DFT results

According to GGA-PBEsol, a neutral scandium vacancy (3-fold site) in Sc₅Ni₂Sn intermetallic [Fmmm] (32-atom supercell, elemental reference states) has a ΔEf of 2.18 eV.
According to PET-OMat-S+D3(BJ) (machine-learned potential), a neutral magnesium vacancy (site 2 of 2) in magnesium mercury sulfide Mg₃HgS₄ [Cmmm] (32-atom supercell, elemental reference states) has a ΔEf of 4.76 eV.